the C-doped Mo Σ11(113) GB (interstitial site 2) was studied in r2SCAN (VASP, on a learned potential's structure, coarse mesh), where its mean segregation energy ΔE_seg per point defect equals -1.94 eV and its γGB equals 1.19 J m⁻².
Within kinetic Monte Carlo on the mean of r2SCAN and BEEF-vdW, the ruthenium (0001) surface with adsorbed O from an O2 exposure of 1.5 × 10⁻⁶ Torr·s at 200 K is found to have an O_ads coverage of 0.37 ML.
Within DFT-r2SCAN, a Σ3(112) grain boundary in Ir with Si in hole 1 is found to have an excess volume of 0.842 Å and a specific GB resistivity γ of 0.642 fΩ m².
substitutional Ga on Si site 1 (1 Ge and 3 Si neighbors) in layer 5 of the a-Ti0.33(Si,Ge)0.67/Si0.5Ge0.5 interface (sample 4) was studied in HSE06+SOC, where its E_seg (bulk → site) equals -0.41 eV and its electron barrier height shift equals 1.002 eV.
Se for Si in plane 4 (site 6, with 4 Si as neighbours) at a contact of amorphous Ti0.50Si0.50 on Si, wide sample 8 was studied in DFT-r2SCAN, where its extra volume due to the impurity atom equals 5.85 Å³, its E_res after dopant removal equals 0.00071 eV and its absolute residual volume change after dopant removal equals 0.087 Å³.
a 2-fold supercell of the Σ3(112) molybdenum grain boundary containing oxygen in interstice 1 and carbon in interstice 2 was studied in DFT-r2SCAN, where its mean segregation energy ΔE_seg per point defect equals -1.48 eV, its γGB equals -1.27 J m⁻², its excess volume equals 0.561 Å and its specific GB resistivity γ equals 1.346 fΩ m².
Within r2SCAN (our DFT code, on a learned potential's structure, grain ang: 18, mesh ang: 45, relaxed ang: 11), a Σ19 grain boundary in copper with boundary plane (331) is found to have a γGB of 0.928 J m⁻².
Within the mean of r2SCAN and BEEF-vdW, the O2/Ir(111) system without coadsorbates is found to have a ΔE‡(O2 dissociation) of 0.00 eV, an E_ads(O2, dissociative) of -3.11 eV and a work function before O2 adsorption of 5.63 eV.
the Ru (10-13) grain boundary with C at interstitial site 1 was studied in LDA (CP2K, on a learned potential's structure, grid ry: 600, mesh ang: 28, transmission mesh ang: 130), where its specific GB resistivity γ equals 0.377 fΩ m².
Si migration along Si⁴⁺–O–Si⁴⁺ in a-SiO2 in the +1 charge state (model F, crossing 24, ∠Si–O–Si = 131°) was studied in HSE06 (CP2K, on relaxed structures, arrangements: 3, mesh: 1), where its formation energy E_f with respect to the atom in crystalline silicon and a host of the same charge equals -0.39 eV.
Within RPA (VASP, free layers: 2, layers: 4), O adsorbed on monolayer W on Ru(0001) under +1% strain is found to have an E_ads(O) at 1/4 ML of -4.20 eV.
Within kinetic Monte Carlo on BEEF-vdW (VASP, hop ceiling: 10), the niobium (110) surface with adsorbed O from an O2 exposure of 1.3 × 10⁻⁶ Torr·s at 350 K is found to have an O_ads coverage of 0.31 ML.